Calculated properties

formula & symmetry & system & method & remark & result \\
\hline
CoMn & P3m1 & - & DFT (PBEsol) & - & density of states within about 0.2 eV of the Fermi level 1.442 states/eV per atom; mean Fermi velocity 2.391 10⁵ m/s; spin polarisation near the Fermi level -0.50 %; largest spin moment on one atom 1.174 μB \\
V2CAs2 & R-3m & +0.75% biaxial strain in the (0001) plane & N12 & doubtful: the average over energy may be far from the value at the Fermi level itself, and can even change the other way & density of states within about 0.2 eV of the Fermi level 0.660 states/eV per atom \\
Ta₃W₃Mo₂ & Immm & uniaxial strain ∥ [001]: +1.2% & HISS & - & density of states within about 0.2 eV of the Fermi level 0.459 states/eV per atom; energy relative to the unstrained cell 2.264 meV/atom; uniaxial stress, positive in tension 3.521 GPa \\
Ca₂LaInSi & I4mm & -1.5% (001) biaxial strain, out-of-plane dimension fixed & r²SCAN+rVV10 & - & density of states within about 0.2 eV of the Fermi level 0.922 states/eV per atom \\